Crystal	Symmetry	Functional	DOS within ~0.2 eV of E_F [states/eV per atom]	Spin polarization P close to the Fermi level [%]	Maximum atom-resolved spin moment [μ_B]
CsMnO2	Fd-3m	r²SCAN+rVV10	0.278	100	3.379